DFT results

Task: estimate the r²SCAN+rVV10 result for ordered Y3SiTe1.5Se0.5 (C2/m).
Answer: hyperbolic bandwidth 0.05 eV and mean interband ε″ (800–2500 nm) 5.0

Task: estimate the DFT-r2SCAN result for BaPd3Sn2 (P6/mmm).
Answer: hyperbolic bandwidth 0.00 eV and mean interband ε″ (800–2500 nm) 17